{"compound": "Pb8Te", "space_group": "I4/mmm", "method": "r2SCAN", "NN Pb–Pb separation [Å]": 3.47, "minimum lead–tellurium bond distance d_min [Å]": 3.50}
{"compound": "K2O4RbTc", "space_group": "I-42m", "method": "r2SCAN", "minimum technetium–oxygen bond distance d_min [Å]": 1.81, "minimum potassium–oxygen bond distance d_min [Å]": 2.65, "minimum rubidium–oxygen bond distance d_min [Å]": 2.84}
{"compound": "Ce2MgNi2", "space_group": "P4/mbm", "method": "r2SCAN", "NN Ni–Ni separation [Å]": 2.73, "minimum cerium–nickel bond distance d_min [Å]": 2.81, "minimum magnesium–nickel bond distance d_min [Å]": 2.98}
{"compound": "Rb3Sc2Te6Y", "space_group": "C2/m", "method": "r2SCAN+rVV10", "minimum scandium–tellurium bond distance d_min [Å]": 2.97, "minimum yttrium–tellurium bond distance d_min [Å]": 3.08, "minimum rubidium–tellurium bond distance d_min [Å]": 3.54}
{"compound": "HfRb2Se3", "space_group": "Cmcm", "method": "r2SCAN+rVV10", "minimum hafnium–selenium bond distance d_min [Å]": 2.45, "minimum rubidium–selenium bond distance d_min [Å]": 3.43}
{"compound": "Co8Cu", "space_group": "I4/mmm", "method": "r2SCAN", "NN Co–Co separation [Å]": 2.45, "minimum cobalt–copper bond distance d_min [Å]": 2.49}
{"compound": "Cs3Dy2YTe6", "space_group": "C2/m", "method": "r2SCAN+rVV10", "minimum dysprosium–tellurium bond distance d_min [Å]": 3.10, "minimum yttrium–tellurium bond distance d_min [Å]": 3.10, "minimum cesium–tellurium bond distance d_min [Å]": 3.77}
{"compound": "CrMgO5P", "space_group": "C2/c", "method": "r2SCAN+U", "minimum phosphorus–oxygen bond distance d_min [Å]": 1.54, "minimum chromium–oxygen bond distance d_min [Å]": 1.86, "minimum magnesium–oxygen bond distance d_min [Å]": 1.87}
{"compound": "ZnGaAl", "space_group": "Amm2", "method": "r2SCAN", "minimum zinc–gallium bond distance d_min [Å]": 2.62, "minimum zinc–aluminum bond distance d_min [Å]": 2.72}
{"compound": "Ba2Ga3Ni4Sn", "space_group": "P-4m2", "method": "r2SCAN", "minimum nickel–gallium bond distance d_min [Å]": 2.44, "minimum nickel–tin bond distance d_min [Å]": 2.57, "minimum barium–nickel bond distance d_min [Å]": 3.29}
{"compound": "AlAsV6", "space_group": "Pm-3", "method": "r2SCAN", "NN V–V separation [Å]": 2.35, "minimum vanadium–arsenic bond distance d_min [Å]": 2.65, "minimum vanadium–aluminum bond distance d_min [Å]": 2.66}
{"compound": "YPSe", "space_group": "Pnma", "method": "r2SCAN", "NN P–P separation [Å]": 2.36, "minimum yttrium–selenium bond distance d_min [Å]": 2.85}
{"compound": "Ba2IrNiSi2", "space_group": "P-4m2", "method": "r2SCAN+rVV10", "minimum iridium–silicon bond distance d_min [Å]": 2.34, "minimum nickel–silicon bond distance d_min [Å]": 2.34, "minimum barium–silicon bond distance d_min [Å]": 3.31}
{"compound": "NiRh4W3", "space_group": "I4/mmm", "method": "r2SCAN", "minimum nickel–rhodium bond distance d_min [Å]": 2.65, "minimum tungsten–rhodium bond distance d_min [Å]": 2.65}
{"compound": "Bi2Nb4Ni", "space_group": "I4/mcm", "method": "r2SCAN", "NN Ni–Ni separation [Å]": 2.41, "minimum niobium–nickel bond distance d_min [Å]": 2.61, "minimum niobium–bismuth bond distance d_min [Å]": 2.96}
{"compound": "MoRuZn", "space_group": "I4mm", "method": "r2SCAN", "minimum molybdenum–ruthenium bond distance d_min [Å]": 2.58, "minimum ruthenium–zinc bond distance d_min [Å]": 2.65}
{"compound": "Ag2F6RhTl", "space_group": "R-3", "method": "r2SCAN", "minimum rhodium–fluorine bond distance d_min [Å]": 1.98, "minimum silver–fluorine bond distance d_min [Å]": 2.33, "minimum thallium–fluorine bond distance d_min [Å]": 2.67}
{"compound": "CsMgAs", "space_group": "P4/nmm", "method": "r2SCAN+rVV10", "minimum magnesium–arsenic bond distance d_min [Å]": 2.72, "minimum cesium–arsenic bond distance d_min [Å]": 3.65}
{"compound": "Ca2Ir2Rh", "space_group": "Immm", "method": "r2SCAN", "NN Ir–Ir separation [Å]": 2.41, "minimum rhodium–iridium bond distance d_min [Å]": 2.63, "minimum calcium–rhodium bond distance d_min [Å]": 3.02}
{"compound": "Pt3YZn2", "space_group": "P6/mmm", "method": "r2SCAN", "minimum platinum–zinc bond distance d_min [Å]": 2.54, "minimum yttrium–zinc bond distance d_min [Å]": 3.17}
{"compound": "AlGe3Sr4", "space_group": "Pmm2", "method": "r2SCAN", "minimum aluminum–germanium bond distance d_min [Å]": 2.61, "NN Ge–Ge separation [Å]": 2.65, "minimum strontium–germanium bond distance d_min [Å]": 3.31, "minimum strontium–aluminum bond distance d_min [Å]": 3.36}
{"compound": "ErNdSe3", "space_group": "Cmcm", "method": "r2SCAN+rVV10", "minimum erbium–selenium bond distance d_min [Å]": 2.74, "minimum neodymium–selenium bond distance d_min [Å]": 2.91}
{"compound": "C5FTi6", "space_group": "C2/m", "method": "r2SCAN", "minimum titanium–carbon bond distance d_min [Å]": 2.02, "minimum titanium–fluorine bond distance d_min [Å]": 2.32}
{"compound": "Am4S7", "space_group": "P-42m", "method": "r2SCAN", "NN S–S separation [Å]": 2.77, "minimum americium–sulfur bond distance d_min [Å]": 2.84}